First-principles data

With ωB97X-D3(BJ), we obtain for the reactant complex of the gas-phase reaction HfCp2Cl2 + Si(O)(OSiH3)2 → Hf(OSiCl(OSiH3)2)Cp2Cl (singlet; second reactant: a molecular model of a silanone, which is an Si=O; surface modeled: silica) a length of the Hf–Cl bond that is cleaved in the reaction of 2.52 Å, a Mayer bond order for the hafnium–chlorine bond that undergoes cleavage in the reaction of 0.65, a Hf–O distance (bond formed in the reaction) of 4.11 Å, a Mayer bond order of the new Hf–O bond made by the reaction of 0.00, a Si–Cl distance (bond formed in the reaction) of 2.35 Å and a Mayer bond order of the new Si–Cl bond made by the reaction of 0.51.

Calculations on the gas-phase reaction HfCp2Cl2 + cyclo[CH2SiH2CH2SiH2] → Hf(CH2SiH2CH2SiH2Cl)Cp2Cl (second reactant: a molecular model of a carbosilane ring of two Si; surface modeled: a low-k organosilicate) with ωB97X-D3(BJ) yield a Hf–Cl bond distance (reacting bond, first reactant) of 2.41 Å, a Hf–Cl Mayer bond order in the first reactant (reacting bond) of 1.03, a Hirshfeld charge of Hf in the first reactant of 0.51 e, a r(Si-C) for the reacting bond of reactant 2 of 1.89 Å, a BO_Mayer(Si–C) of the reacting bond in reactant 2 of 1.03 and a net atomic charge of the reacting Si in reactant 2 by Hirshfeld partitioning of 0.34 e.

Calculations on gaseous HfCl4(NH3) with PBE0-D3(BJ) yield a Hf-Cl bond distance, center to ligand of 2.342 Å, a Hf-N bond distance, center to ligand of 2.390 Å, a partial charge on the central Hf from IAO population analysis of 1.23 e and a net atomic charge of the central hafnium atom by Bader partitioning of 2.48 e.

With ωB97X-D3(BJ), we obtain for vapor-phase SiCl2 insertion into a bond of HfCl4 producing Hf(SiCl3)Cl3 a Hf–Cl bond distance (reacting bond, first reactant) of 2.31 Å, a Hf–Cl Mayer bond order in the first reactant (reacting bond) of 1.17 and a Hirshfeld charge of Hf in the first reactant of 0.66 e.